ωB97X-D3(BJ) gives the TS of the protolysis RuF₅(g) + CH₃OH(g) → Ru(CH₃O)F₄(g) + HF(g) (spin quartet) a magnitude of the imaginary frequency of 471 cm-1, a total Hirshfeld charge on the first reactant's atoms of -0.10 e and a net spin population on the first reactant's atoms of 2.88.